First-principles data

- hexagonal Ti₃Ni₂In₃ (space group P6̄2m): r²SCAN cell volume per atom 16.8 Å3/atom